{"formula": "fergusonite neodymium niobate", "xc": "r²SCAN", "share of the positive part of the expansion at 300 K that modes with a negative Grüneisen parameter cancel, by r2SCAN [%]": 1}